Computed values

r²SCAN gives the F-vacancy pair (F_{C}–V_{C}) in 4H-SiC (4H, q = -1, C site (4 × Si at 1.89 Å)) (remark: such values missed their lab check; the frozen core may make Si's shifts 10 to 20% too large) an initial-state chemical shift of the silicon 2p binding energy for one atom 1.0 Å from the centre of the defect, referenced to the perfect lattice of -0.85 eV, an initial-state chemical shift of the silicon 2p binding energy for one atom 2.5 Å from the centre of the defect, referenced to the perfect lattice of -0.22 eV, an initial-state ΔEB(Si 2p) w.r.t. perfect crystal (avg. of 2 atoms at r = 2.6 Å from defect center, lower-valued of 2 site types at this r) of -0.79 eV, an initial-state ΔEB(Si 2p) w.r.t. perfect crystal (one atom at r = 2.6 Å from defect center, higher-valued of 2 site types at this r) of -0.34 eV, an initial-state chemical shift of the silicon 2p binding energy for one atom 3.1 Å from the centre of the defect, referenced to the perfect lattice of -0.57 eV and an initial-state chemical shift of the silicon 2p binding energy for one atom 3.2 Å from the centre of the defect, referenced to the perfect lattice of -0.27 eV.

r²SCAN predicts that an interstitial N atom in Si-I (charge state -1) (remark: such values missed their lab check; one k-point can split like atoms by about 0.3 eV; the frozen core may make Si's shifts 10 to 20% too large) has a mean initial-state Si 2p binding energy shift of 2 atoms at 1.6 Å from the defect centre, relative to the pristine crystal of -0.88 eV, a mean initial-state Si 2p binding energy shift of 2 atoms at 2.8 Å from the defect centre, relative to the pristine crystal of -0.60 eV, an initial-state chemical shift of the silicon 2p binding energy for one atom 3.1 Å from the centre of the defect, referenced to the perfect lattice of -0.58 eV, an initial-state chemical shift of the silicon 2p binding energy for one atom 3.2 Å from the centre of the defect, referenced to the perfect lattice of -0.57 eV, an initial-state Si 2p ΔBE referenced to the defect-free host (1 atom, distance to defect center 3.4 Å, algebraic minimum over 2 nonequivalent sites at that distance) of -0.50 eV and an average initial-state Si 2p core-level shift (CLS, binding-energy scale) from pristine bulk for 2 atoms in the shell 3.4 Å from the defect center, higher in value of the shell's 2 environments of -0.26 eV.

r²SCAN gives the Sn-vacancy pair (Sn_{Si}–V_{O}) in low quartz (SiO2) (charge state 0) (remark: such values missed their lab check; the frozen core may make Si's shifts 10 to 20% too large) an initial-state chemical shift of the silicon 2p binding energy for one atom 2.1 Å from the centre of the defect, referenced to the perfect lattice of 0.58 eV, an initial-state chemical shift of the silicon 2p binding energy for one atom 3.4 Å from the centre of the defect, referenced to the perfect lattice of -0.37 eV, an initial-state Si 2p ΔBE referenced to the defect-free host (1 atom, distance to defect center 3.7 Å, algebraic minimum over 2 nonequivalent sites at that distance) of -0.49 eV and an initial-state ΔEB(Si 2p) w.r.t. perfect crystal (one atom at r = 3.7 Å from defect center, higher-valued of 2 site types at this r) of -0.34 eV.